| compound | case | functional | remark | mean Bader charge before modification of surface O bonded to 1 H of the added atoms [e] | mean Bader charge of surface O bonded to 1 added H, after modification [e] |
|---|---|---|---|---|---|
| hydroxylated α-Al2O3(1-102), with 4.1 terminal OH and 4.1 bridging OH per nm², after adsorbing 0.8 HCl per nm² | 1.22 nm² cell | r²SCAN+rVV10 | the starting surface has a lower form | -1.40 | -1.36 |